Relaxed structures from a DFT study of SiH3Cl adsorbed on Si-terminated MnP-type RhSi(011) (axes b < a < c) precovered with 4.4 PF3 per nm²

They can include metastable forms and reference structures, such as a clean host or a free molecule. Learned potentials proposed many of the starting structures, and made any amorphous part.

A slab (ClF21H3P7Rh48Si49), relaxed in rev-vdW-DF2 with the first 48 atoms held:
129
Lattice="13.2151 0 0 -5.5688 11.9845 0 0 0 25" pbc="T T F"
Si 12.645 1.027 6
Si 5.431 1.414 6
Si 7.949 4.023 6
Si 0.735 4.41 6
Si 3.253 7.019 6
Si 9.255 7.406 6
Si -1.443 10.016 6
Si 4.559 10.403 6
Rh 10.353 0.718 6.726
Rh 1.421 2.201 6.726
Rh 5.657 3.714 6.726
Rh 9.94 5.197 6.726
Rh 0.961 6.71 6.726
Rh 5.244 8.194 6.726
Rh -3.735 9.707 6.726
Rh 0.548 11.19 6.726
Rh 3.475 0.243 6.992
Rh 7.711 1.756 6.992
Rh -1.221 3.239 6.992
Rh 3.015 4.752 6.992
Rh 7.298 6.235 6.992
Rh -1.681 7.748 6.992
Rh 2.602 9.231 6.992
Rh 6.838 10.744 6.992
Si 3.701 2.543 7.718
Si 9.702 2.93 7.718
Si -0.995 5.539 7.718
Si 5.006 5.926 7.718
Si 7.524 8.535 7.718
Si 0.31 8.922 7.718
Si 2.828 11.531 7.718
Si -4.386 11.918 7.718
Si 0.161 2.173 8.795
Si 6.162 2.559 8.795
Si 8.68 5.169 8.795
Si 1.466 5.556 8.795
Si 3.984 8.165 8.795
Si -3.23 8.552 8.795
Si -0.712 11.161 8.795
Si 5.289 11.548 8.795
Rh 6.848 0.35 9.521
Rh 11.084 1.863 9.521
Rh 2.152 3.346 9.521
Rh 6.388 4.859 9.521
Rh -2.544 6.343 9.521
Rh 1.692 7.856 9.521
Rh 5.975 9.339 9.521
Rh -3.004 10.852 9.521
Rh 4.211 1.403 9.72
Rh 8.456 2.917 9.724
Rh -0.48 4.399 9.726
Rh 3.753 5.91 9.743
Rh 8.034 7.396 9.735
Rh -0.939 8.902 9.729
Rh 3.342 10.391 9.728
Rh 7.58 11.903 9.732
Si 9.169 0.678 10.5
Si 1.886 1.112 10.505
Si 4.442 3.687 10.502
Si 10.413 4.1 10.509
Si -0.23 6.67 10.524
Si 5.714 7.092 10.525
Si 8.278 9.671 10.508
Si 1.019 10.085 10.507
Si 5.596 0.446 11.598
Si 11.722 0.776 11.621
Si 0.911 3.476 11.635
Si 7.033 3.781 11.613
Si 9.41 6.459 11.615
Si 2.321 6.771 11.637
Si 4.72 9.454 11.626
Si -2.364 9.759 11.614
Rh 3.294 0.177 12.195
Rh 7.748 1.574 12.184
Rh -1.387 3.193 12.214
Rh 7.126 6.173 12.24
Rh -1.662 7.577 12.223
Rh 2.432 9.18 12.218
Rh 6.851 10.559 12.229
Rh 3.024 4.581 12.284
Rh 5.03 2.598 12.562
Rh 0.671 1.162 12.806
Rh 9.186 4.156 12.841
Rh 4.489 7.153 12.829
Rh 8.854 8.583 12.816
Rh -0.201 10.173 12.819
Rh 4.163 11.594 12.838
Rh 0.328 5.612 12.852
Si 9.96 1.952 12.966
Si 2.724 2.345 12.997
Si 5.268 4.917 13.02
Si -2.005 5.358 12.976
Si 0.549 7.961 13.009
Si 6.519 8.347 13
Si -4.136 10.929 12.953
Si 1.84 11.361 12.951
H 5.391 1.829 14.516
P 0.183 1.095 14.979
P 8.578 4.05 14.974
P 0.384 5.206 15.042
P 3.949 7.21 14.987
P 9.12 8.109 14.97
P -0.614 10.476 14.983
P 4.232 11.236 15.038
F 7.783 2.786 15.508
F 9.967 6.888 15.532
F 2.517 7.625 15.53
F 11.973 1.429 15.579
H 3.328 2.593 15.597
F -1.797 11.366 15.552
Si 4.812 2.614 15.692
H 5.336 3.997 15.652
F -0.624 4.175 15.695
F 7.671 5.146 15.668
F 3.195 10.262 15.729
F 0.559 11.245 15.729
F 1.68 4.754 15.821
F 5.521 10.767 15.815
F -5.131 11.728 15.771
F 9.458 0.515 15.926
F 4.119 5.933 15.906
F 7.83 7.895 15.864
F 4.826 8.161 15.893
F -3.446 9.229 15.871
F 1.027 2.01 15.955
F 9.731 4.024 16.049
F 0.002 6.434 15.96
F -0.721 9.273 15.999
Cl 5.361 1.769 17.49

A slab (ClF21H3P7Rh48Si49), relaxed in rev-vdW-DF2 with the first 48 atoms held:
129
Lattice="13.2151 0 0 -5.5688 11.9845 0 0 0 25" pbc="T T F"
Si 12.645 1.027 6
Si 5.431 1.414 6
Si 7.949 4.023 6
Si 0.735 4.41 6
Si 3.253 7.019 6
Si 9.255 7.406 6
Si -1.443 10.016 6
Si 4.559 10.403 6
Rh 10.353 0.718 6.726
Rh 1.421 2.201 6.726
Rh 5.657 3.714 6.726
Rh 9.94 5.197 6.726
Rh 0.961 6.71 6.726
Rh 5.244 8.194 6.726
Rh -3.735 9.707 6.726
Rh 0.548 11.19 6.726
Rh 3.475 0.243 6.992
Rh 7.711 1.756 6.992
Rh -1.221 3.239 6.992
Rh 3.015 4.752 6.992
Rh 7.298 6.235 6.992
Rh -1.681 7.748 6.992
Rh 2.602 9.231 6.992
Rh 6.838 10.744 6.992
Si 3.701 2.543 7.718
Si 9.702 2.93 7.718
Si -0.995 5.539 7.718
Si 5.006 5.926 7.718
Si 7.524 8.535 7.718
Si 0.31 8.922 7.718
Si 2.828 11.531 7.718
Si -4.386 11.918 7.718
Si 0.161 2.173 8.795
Si 6.162 2.559 8.795
Si 8.68 5.169 8.795
Si 1.466 5.556 8.795
Si 3.984 8.165 8.795
Si -3.23 8.552 8.795
Si -0.712 11.161 8.795
Si 5.289 11.548 8.795
Rh 6.848 0.35 9.521
Rh 11.084 1.863 9.521
Rh 2.152 3.346 9.521
Rh 6.388 4.859 9.521
Rh -2.544 6.343 9.521
Rh 1.692 7.856 9.521
Rh 5.975 9.339 9.521
Rh -3.004 10.852 9.521
Rh 4.217 1.403 9.737
Rh 8.453 2.911 9.727
Rh -0.486 4.397 9.722
Rh 3.759 5.91 9.724
Rh 8.04 7.396 9.733
Rh -0.947 8.909 9.732
Rh 3.338 10.39 9.725
Rh 7.581 11.899 9.73
Si 9.153 0.678 10.508
Si 1.897 1.093 10.513
Si 4.473 3.676 10.495
Si 10.405 4.105 10.522
Si -0.267 6.698 10.461
Si 5.715 7.093 10.522
Si 8.289 9.668 10.519
Si 1.014 10.093 10.524
Si 5.596 0.447 11.63
Si 11.722 0.77 11.614
Si 0.899 3.434 11.603
Si 7.043 3.772 11.62
Si 9.432 6.45 11.642
Si 2.356 6.78 11.61
Si 4.711 9.451 11.616
Si -2.37 9.774 11.643
Rh 3.302 0.178 12.241
Rh 7.733 1.57 12.218
Rh -1.392 3.174 12.22
Rh 3.039 4.558 12.18
Rh 7.127 6.181 12.227
Rh 2.437 9.179 12.214
Rh 6.848 10.557 12.22
Rh -1.682 7.58 12.258
Rh 0.334 5.614 12.465
Rh 0.669 1.17 12.813
Rh 5.03 2.588 12.81
Rh 9.206 4.166 12.828
Rh 8.836 8.593 12.825
Rh -0.189 10.145 12.845
Rh 4.167 11.589 12.837
Si 5.262 4.931 12.95
Rh 4.469 7.128 12.876
Si 9.957 1.947 12.967
Si 2.698 2.368 12.97
Si -1.937 5.345 13.032
Si 0.575 7.904 12.983
Si 6.491 8.342 12.996
Si -4.152 10.942 13.015
Si 1.841 11.341 13.018
P 0.159 1.5 14.949
P 5.126 2.175 14.994
P 8.734 4.087 15.003
P 3.717 6.89 14.969
P 8.929 8.181 15.011
P -0.634 10.079 15.025
P 4.475 11.097 14.98
F 11.913 1.7 15.541
F 3.395 5.436 15.516
F 2.387 7.566 15.5
F 0.81 2.781 15.607
F 5.908 10.804 15.591
F 6.011 1.051 15.669
F 8.195 2.749 15.659
F 7.738 5.084 15.717
F 9.808 7.056 15.691
F -1.174 8.756 15.704
F 3.726 9.882 15.658
F -1.616 11.088 15.741
F 3.771 1.857 15.763
F 7.576 7.876 15.785
F 5.554 3.379 15.925
F -3.847 9.391 15.931
F 9.592 0.21 16.023
F 0.668 0.454 16.024
F 9.959 4.272 15.991
Cl -0.247 5.708 16.044
F 0.613 10.273 15.981
F 4.678 7.324 16.142
H -1.042 3.654 17.945
Si -0.764 5.112 17.969
H -1.968 5.882 18.376
H 0.39 5.419 18.854

A slab (ClF21H3P7Rh48Si49), relaxed in rev-vdW-DF2 with the first 48 atoms held:
129
Lattice="13.2151 0 0 -5.5688 11.9845 0 0 0 25" pbc="T T F"
Si 12.645 1.027 6
Si 5.431 1.414 6
Si 7.949 4.023 6
Si 0.735 4.41 6
Si 3.253 7.019 6
Si 9.255 7.406 6
Si -1.443 10.016 6
Si 4.559 10.403 6
Rh 10.353 0.718 6.726
Rh 1.421 2.201 6.726
Rh 5.657 3.714 6.726
Rh 9.94 5.197 6.726
Rh 0.961 6.71 6.726
Rh 5.244 8.194 6.726
Rh -3.735 9.707 6.726
Rh 0.548 11.19 6.726
Rh 3.475 0.243 6.992
Rh 7.711 1.756 6.992
Rh -1.221 3.239 6.992
Rh 3.015 4.752 6.992
Rh 7.298 6.235 6.992
Rh -1.681 7.748 6.992
Rh 2.602 9.231 6.992
Rh 6.838 10.744 6.992
Si 3.701 2.543 7.718
Si 9.702 2.93 7.718
Si -0.995 5.539 7.718
Si 5.006 5.926 7.718
Si 7.524 8.535 7.718
Si 0.31 8.922 7.718
Si 2.828 11.531 7.718
Si -4.386 11.918 7.718
Si 0.161 2.173 8.795
Si 6.162 2.559 8.795
Si 8.68 5.169 8.795
Si 1.466 5.556 8.795
Si 3.984 8.165 8.795
Si -3.23 8.552 8.795
Si -0.712 11.161 8.795
Si 5.289 11.548 8.795
Rh 6.848 0.35 9.521
Rh 11.084 1.863 9.521
Rh 2.152 3.346 9.521
Rh 6.388 4.859 9.521
Rh -2.544 6.343 9.521
Rh 1.692 7.856 9.521
Rh 5.975 9.339 9.521
Rh -3.004 10.852 9.521
Rh 4.217 1.404 9.734
Rh 8.444 2.917 9.733
Rh -0.485 4.398 9.725
Rh 3.759 5.907 9.732
Rh 8.04 7.395 9.74
Rh -0.939 8.904 9.728
Rh 3.337 10.391 9.722
Rh 7.583 11.902 9.724
Si 9.123 0.707 10.462
Si 1.893 1.1 10.524
Si 4.466 3.678 10.521
Si 10.405 4.1 10.526
Si -0.239 6.67 10.507
Si 5.722 7.083 10.513
Si 8.296 9.669 10.493
Si 1.013 10.098 10.52
Si 5.608 0.458 11.642
Si 11.749 0.786 11.607
Si 0.889 3.456 11.616
Si 7.017 3.787 11.648
Si 9.418 6.433 11.633
Si 2.329 6.76 11.611
Si 4.724 9.43 11.598
Si -2.35 9.764 11.621
Rh 3.303 0.189 12.23
Rh -1.385 3.186 12.213
Rh 3.022 4.564 12.226
Rh -1.66 7.559 12.218
Rh 2.432 9.165 12.219
Rh 6.862 10.548 12.178
Rh 7.709 1.592 12.262
Rh 7.122 6.17 12.251
Rh 4.154 11.607 12.469
Rh 5.013 2.604 12.818
Rh 0.348 5.598 12.834
Rh 4.488 7.172 12.809
Rh 8.854 8.577 12.803
Rh -0.187 10.158 12.821
Rh 0.642 1.131 12.88
Rh 9.205 4.152 12.851
Si 9.969 1.909 12.976
Si 2.665 2.348 13.003
Si 5.233 4.958 13.033
Si -1.976 5.346 13.021
Si 0.561 7.939 12.963
Si 6.522 8.361 12.97
Si -4.129 10.921 12.951
Si 1.884 11.338 13.023
P 3.935 7.65 14.909
P -0.138 0.873 14.963
P 5.133 2.196 15.001
P 8.819 4.06 15.043
P 0.697 5.107 14.973
P 8.961 8.158 14.986
P -0.633 10.09 15.007
F 4.453 9.053 15.421
F 11.759 1.578 15.495
F 2.465 7.748 15.5
F 7.126 11.404 15.473
F 0.046 3.833 15.642
F 2.153 4.914 15.571
F 6.017 1.062 15.659
F 8.339 2.707 15.727
F 9.859 7.04 15.651
F -1.153 8.755 15.681
F -1.629 11.086 15.72
F 3.795 1.908 15.803
F 7.841 5.033 15.807
F 7.613 7.828 15.758
F 5.614 3.399 15.908
F -3.827 9.365 15.913
H 3.275 11.622 15.944
F 10.093 4.269 15.959
F 0.175 6.161 16.025
F 0.609 10.3 15.964
F 4.556 6.767 16.063
F 0.822 1.246 16.155
Si 3.372 11.816 17.42
H 10.279 0.374 17.774
H 7.86 0.728 17.9
Cl 3.145 9.979 18.345

A slab (ClF21H3P7Rh48Si49), relaxed in rev-vdW-DF2 with the first 48 atoms held:
129
Lattice="13.2151 0 0 -5.5688 11.9845 0 0 0 25" pbc="T T F"
Si 12.645 1.027 6
Si 5.431 1.414 6
Si 7.949 4.023 6
Si 0.735 4.41 6
Si 3.253 7.019 6
Si 9.255 7.406 6
Si -1.443 10.016 6
Si 4.559 10.403 6
Rh 10.353 0.718 6.726
Rh 1.421 2.201 6.726
Rh 5.657 3.714 6.726
Rh 9.94 5.197 6.726
Rh 0.961 6.71 6.726
Rh 5.244 8.194 6.726
Rh -3.735 9.707 6.726
Rh 0.548 11.19 6.726
Rh 3.475 0.243 6.992
Rh 7.711 1.756 6.992
Rh -1.221 3.239 6.992
Rh 3.015 4.752 6.992
Rh 7.298 6.235 6.992
Rh -1.681 7.748 6.992
Rh 2.602 9.231 6.992
Rh 6.838 10.744 6.992
Si 3.701 2.543 7.718
Si 9.702 2.93 7.718
Si -0.995 5.539 7.718
Si 5.006 5.926 7.718
Si 7.524 8.535 7.718
Si 0.31 8.922 7.718
Si 2.828 11.531 7.718
Si -4.386 11.918 7.718
Si 0.161 2.173 8.795
Si 6.162 2.559 8.795
Si 8.68 5.169 8.795
Si 1.466 5.556 8.795
Si 3.984 8.165 8.795
Si -3.23 8.552 8.795
Si -0.712 11.161 8.795
Si 5.289 11.548 8.795
Rh 6.848 0.35 9.521
Rh 11.084 1.863 9.521
Rh 2.152 3.346 9.521
Rh 6.388 4.859 9.521
Rh -2.544 6.343 9.521
Rh 1.692 7.856 9.521
Rh 5.975 9.339 9.521
Rh -3.004 10.852 9.521
Rh 4.209 1.398 9.716
Rh 8.455 2.915 9.726
Rh -0.482 4.398 9.728
Rh 3.753 5.904 9.736
Rh 8.035 7.396 9.722
Rh -0.938 8.906 9.73
Rh 3.343 10.392 9.729
Rh 7.582 11.904 9.732
Si 9.165 0.679 10.504
Si 1.892 1.108 10.506
Si 4.447 3.671 10.515
Si 10.41 4.101 10.514
Si -0.231 6.67 10.519
Si 5.708 7.099 10.515
Si 8.282 9.667 10.515
Si 1.023 10.09 10.505
Si 5.597 0.469 11.611
Si 11.717 0.773 11.616
Si 0.903 3.475 11.631
Si 7.037 3.778 11.609
Si 9.414 6.469 11.616
Si 2.333 6.774 11.63
Si 4.723 9.457 11.627
Si -2.37 9.76 11.615
Rh 3.306 0.183 12.211
Rh 7.742 1.573 12.197
Rh -1.394 3.19 12.215
Rh 7.133 6.191 12.201
Rh -1.664 7.571 12.217
Rh 2.435 9.176 12.221
Rh 6.859 10.563 12.223
Rh 3.019 4.587 12.265
Rh 5.036 2.626 12.639
Rh 0.667 1.157 12.789
Rh 9.169 4.148 12.848
Rh 0.318 5.601 12.849
Rh 4.503 7.163 12.843
Rh 8.858 8.593 12.849
Rh -0.198 10.152 12.797
Rh 4.16 11.589 12.838
Si 9.961 1.946 12.974
Si 2.719 2.353 12.984
Si 5.267 4.942 12.966
Si -2.02 5.357 12.988
Si 0.563 7.94 12.988
Si 6.531 8.353 12.996
Si -4.127 10.931 12.977
Si 1.831 11.359 12.968
H 5.48 2.105 14.568
P 0.181 1.138 14.96
P 8.452 3.996 14.951
P 0.367 5.2 15.04
P 4.054 7.087 15.023
P 9.062 8.062 15
P -0.64 10.278 14.963
P 4.296 11.105 15.004
F 7.041 4.534 15.444
F 11.968 1.457 15.566
F 8.314 2.562 15.601
F 8.063 7.014 15.644
F -2.816 7.485 15.621
F 3.273 10.071 15.638
F -2.067 10.533 15.601
F -0.67 4.192 15.692
F 2.645 7.416 15.662
F 5.617 10.559 15.675
F 0.147 11.424 15.734
H 3.596 1.066 15.761
Si 4.551 2.197 15.797
H 3.831 3.482 15.804
F 1.655 4.729 15.82
F 4.314 5.733 15.808
F -5.107 11.807 15.796
F 1.026 2.097 15.893
F -0.204 9.104 15.925
F 9.578 0.281 16.03
F 0.008 6.428 15.962
F 4.953 7.975 15.971
F 9.351 4.633 16.079
F 8.813 9.203 16.057
Cl 5.701 2.084 17.505

A slab (ClF21H3P7Rh48Si49), relaxed in rev-vdW-DF2 with the first 48 atoms held:
129
Lattice="13.2151 0 0 -5.5688 11.9845 0 0 0 25" pbc="T T F"
Si 12.645 1.027 6
Si 5.431 1.414 6
Si 7.949 4.023 6
Si 0.735 4.41 6
Si 3.253 7.019 6
Si 9.255 7.406 6
Si -1.443 10.016 6
Si 4.559 10.403 6
Rh 10.353 0.718 6.726
Rh 1.421 2.201 6.726
Rh 5.657 3.714 6.726
Rh 9.94 5.197 6.726
Rh 0.961 6.71 6.726
Rh 5.244 8.194 6.726
Rh -3.735 9.707 6.726
Rh 0.548 11.19 6.726
Rh 3.475 0.243 6.992
Rh 7.711 1.756 6.992
Rh -1.221 3.239 6.992
Rh 3.015 4.752 6.992
Rh 7.298 6.235 6.992
Rh -1.681 7.748 6.992
Rh 2.602 9.231 6.992
Rh 6.838 10.744 6.992
Si 3.701 2.543 7.718
Si 9.702 2.93 7.718
Si -0.995 5.539 7.718
Si 5.006 5.926 7.718
Si 7.524 8.535 7.718
Si 0.31 8.922 7.718
Si 2.828 11.531 7.718
Si -4.386 11.918 7.718
Si 0.161 2.173 8.795
Si 6.162 2.559 8.795
Si 8.68 5.169 8.795
Si 1.466 5.556 8.795
Si 3.984 8.165 8.795
Si -3.23 8.552 8.795
Si -0.712 11.161 8.795
Si 5.289 11.548 8.795
Rh 6.848 0.35 9.521
Rh 11.084 1.863 9.521
Rh 2.152 3.346 9.521
Rh 6.388 4.859 9.521
Rh -2.544 6.343 9.521
Rh 1.692 7.856 9.521
Rh 5.975 9.339 9.521
Rh -3.004 10.852 9.521
Rh 8.452 2.908 9.726
Rh -0.481 4.39 9.73
Rh 3.754 5.921 9.737
Rh 8.033 7.4 9.734
Rh -0.939 8.905 9.727
Rh 3.339 10.392 9.735
Rh 7.581 11.906 9.737
Rh 4.212 1.417 9.775
Si 9.169 0.68 10.518
Si 4.441 3.712 10.475
Si 10.446 4.074 10.465
Si -0.232 6.67 10.527
Si 5.711 7.104 10.509
Si 8.285 9.677 10.517
Si 1.02 10.073 10.516
Si 1.899 1.088 10.561
Si 5.605 0.423 11.581
Si 11.723 0.792 11.648
Si 0.897 3.483 11.624
Si 6.993 3.767 11.598
Si 9.407 6.482 11.6
Si 2.309 6.766 11.638
Si 4.721 9.46 11.623
Si -2.362 9.789 11.614
Rh 7.701 1.567 12.227
Rh 3.045 4.57 12.236
Rh 7.106 6.165 12.204
Rh -1.671 7.579 12.216
Rh 2.426 9.165 12.235
Rh 6.868 10.571 12.236
Rh -1.368 3.169 12.276
Rh 3.356 0.18 12.385
Rh 9.209 4.163 12.473
Rh 5.042 2.541 12.714
Rh 0.324 5.605 12.848
Rh 4.493 7.141 12.816
Rh 8.847 8.567 12.834
Rh -0.203 10.157 12.85
Rh 4.152 11.595 12.807
Rh 0.706 1.163 12.863
Si 9.921 1.984 13.003
Si 2.682 2.41 13.038
Si 5.281 4.914 13.034
Si -2.036 5.353 12.978
Si 0.541 7.943 13.023
Si 6.522 8.344 12.979
Si -4.122 10.908 13.009
Si 1.828 11.333 12.983
H 4.345 1.182 13.617
Si 6.27 2.568 14.793
H 7.256 3.693 14.912
P 9.08 7.809 14.924
P 0.392 5.176 15.04
P 4.013 7.105 14.987
P -0.834 10.328 14.983
P 4.288 11.179 14.994
P 0.315 1.051 15.057
H 6.932 1.339 15.314
F 8.414 6.434 15.329
F -2.342 10.297 15.484
F -2.722 7.533 15.583
F 5.17 10.041 15.646
F 1.287 4.062 15.713
F 3.42 5.806 15.658
F 3.044 8.146 15.672
F 7.471 11.684 15.723
F -0.656 2.031 15.819
F -0.97 4.817 15.783
F 2.948 10.897 15.802
F -0.408 11.622 15.776
F 10.342 0.392 15.912
F 1.592 1.25 15.964
F 0.775 6.381 15.986
F 5.249 7.274 15.957
F -0.262 9.268 16.007
F 8.472 8.694 16.078
Cl 4.82 2.982 16.263
P 9.581 3.369 16.993
F 9.406 4.828 17.604
F 8.323 2.688 17.693
F 10.693 2.849 18.004
